Computed values

Formula, Symmetry, System, Functional, Longest center-to-vertex distance in the P coordination polyhedron [angstrom], out-of-plane strain ε⊥ for the (100) orientation [%]
Ga4P2AsSb, "Pmm2, orthorhombic", under biaxial strain of -2% in the (100) plane, PBE, 2.419, 1.107